Formula	Symmetry	System	Method	Result
SrBiFeTiO$_{6}$	R3	-	r²SCAN+U	computed minimum direct band gap 2.76 eV
BeTi$_{2}$O$_{3}$	P-62m	-	r²SCAN+U	computed minimum direct band gap 1.20 eV
CuPt$_{3}$O$_{4}$	Pmna	-	hybrid DFT (HSE06)	computed minimum direct band gap 1.89 eV
BeAl$_{2}$SiO$_{6}$	P2$_{1}$/c	-	hybrid DFT (HSE06)	computed minimum direct band gap 6.95 eV
AcSiBO$_{5}$	Pc	no spin	hybrid DFT (HSE06)	computed minimum direct band gap 6.65 eV; mass density 6.01 g cm⁻³
BaSr$_{2}$SnS$_{4}$	Cm	-	r²SCAN+rVV10	computed minimum direct band gap 1.55 eV
LiSbSe$_{2}$	Fd-3m	-	r²SCAN+rVV10	computed minimum direct band gap 1.52 eV
CsAlSeS	Cc	-	hybrid DFT (HSE06)	computed minimum direct band gap 4.12 eV